Computed values

1. Sr$_3$SiO$_5$ (100) [P4/ncc] grown on La$_2$O$_3$ (0001) [P$\bar{3}$m1]: r2SCAN+rVV10 work of separation 0.88 J/m², shortest distance across 2.36 Å, interface dipole -1.41 eV